Computed values

formula & case & functional & remark & +2/+1 trap level above the valence band edge of 4H-SiC [eV] \\
\hline
near-interface V_O for SiO$_{2}$ on the polar c-plane faces of 4H-SiC & 3.1 Å into a-SiO$_{2}$ from interface 1 (a-SiO$_{2}$ on Si-face (0001) 4H-SiC), 2 Si neighbors & TASK & one site in one model; a metastable level in HSE06; the same calculation in HSE06 missed its lab check & 0.73 \\